Calculated properties

Compound  Method  Remark  Result
Ta (110) coating on LaOBr (001) (matlockite structure)  r2SCAN+rVV10 with HSE06 band edges  -  n-type SBH 1.24 eV
Pm-3m PaIr3(110) on Pnma LaFeO3(100)  r2SCAN+rVV10 with HSE06 band edges  this method failed a lab check: a barrier's change between two metals on one substrate  n-type SBH 1.34 eV; p-type SBH 2.32 eV
rhombohedral Sb (0001)/rhombohedral In6WO12 (11-20)  r2SCAN+rVV10 with HSE06 band edges  this method failed a lab check: a barrier's change between two metals on one substrate  n-type SBH 1.33 eV; p-type SBH 2.39 eV
TiAl contact to InAlAs2 (110)  r2SCAN with HSE06 band edges  this method failed a lab check: a barrier's change between two contacts on one III–V crystal; this method failed a lab check: a barrier's change between two nitrides or other such compounds on Si or Ge  n-type SBH 0.540 eV; p-type SBH 0.820 eV
In (101)/single-layer GeSe contact  r2SCAN+rVV10 with HSE06 band edges  this method failed a lab check: a barrier's change between two contacts, against spectra  n-type SBH 0.709 eV; p-type SBH 1.16 eV
Au (111) coating on ZnGa2O4 (001) (spinel structure)  r2SCAN+rVV10 with HSE06 band edges  -  n-type SBH 1.91 eV
Rh (111)/single-layer GeSe contact  r2SCAN+rVV10 with HSE06 band edges  the sheet didn't stay whole; this method failed a lab check: a barrier's change between two contacts, against spectra  n-type SBH 0.790 eV; p-type SBH 1.08 eV
W (100)/single-layer PtTe2 contact  r2SCAN+rVV10 with HSE06 band edges  the sheet didn't stay whole; this method failed a lab check: a barrier's change between two contacts, against spectra  n-type SBH 1.26 eV; p-type SBH -0.605 eV
hexagonal MoC (10-10)/monoclinic MgGeO3 (110), fit 2  r2SCAN+rVV10 with HSE06 band edges  this method failed a lab check: a barrier's change between two metals on one substrate  n-type SBH 0.340 eV; p-type SBH 4.25 eV
Pm-3n Mo3Ge(110) on P21/m ZrS3(001)  r2SCAN+rVV10 with HSE06 band edges  this method failed a lab check: a barrier's change between two metals on one substrate  n-type SBH 0.169 eV; p-type SBH 1.80 eV
Fm-3m TiN(100) on I-42d SiO2(001)  r2SCAN+rVV10 with HSE06 band edges  this method failed a lab check: a barrier's change between two metals on one substrate  n-type SBH 3.46 eV; p-type SBH 4.37 eV
face-centered cubic Al (100)/cubic AlP (100), fit 2  r2SCAN+rVV10 with HSE06 band edges  this method failed a lab check: a barrier's change between two metals on one substrate  n-type SBH 0.840 eV; p-type SBH 1.43 eV